ZnSiCS (R3m), sheet, 2 layers
functional: vdW-DF-C09
density of states N(E) averaged over approximately E_F ± 0.2 eV: 0.218 states/eV per atom

VSc2N3 (P-3m1, trigonal)
functional: DFT-PBE
density of states N(E) averaged over approximately E_F ± 0.2 eV: 0.294 states/eV per atom
Voigt–Reuss–Hill shear modulus: 170.8 GPa
Hill-averaged Young's modulus: 411.9 GPa
elastic tensor component C11: 455.6 GPa
elastic tensor component C12: 124.4 GPa
elastic tensor component C13: 115.5 GPa